Crystal & Symmetry & Case & Functional & Remark & Volume per atom [Å3/atom] \\
\hline
Hf2WSe3Te3 & P3m1 & - & LDA & - & 24 \\
ordered Cd0.75Zn0.25S0.75Te0.25 & P3m1 & under 2 GPa pressure & PET-OMAD-S (machine-learned potential) & - & 25 \\
Mn5Al6 & Immm & - & HSE06 & doubtful & 16 \\
Pd3Sn7 & Im-3m & - & r²SCAN & - & 23 \\
ordered Mg0.25Cd0.75S0.25Se0.75 & P3m1 & biaxial ε_∥ = -3%, (0001) plane & r²SCAN & - & 26 \\
Ce2GaAl4Si & Amm2 & - & r²SCAN & - & 20 \\
CuC4N6 & P4_2/mnm & - & PET-OMat-S+D3(BJ) (machine-learned potential) & - & 16 \\
TaNi4 & R-3m & - & r2SCAN+rVV10 & - & 12 \\
ordered BaN3Br0.5Cl0.5 & Pm & - & HSE06 & - & 20 \\
NiSbSe4 & C2/m & - & r2SCAN+rVV10 & - & 22 \\
Sc6Si2BC & C2/m & - & PET-OMat-S (machine-learned potential) & - & 18 \\
Co2Pd3Fe & Pmm2 & under uniaxial strain of -1.5% in the [001] direction & EAM (force field) & - & 13 \\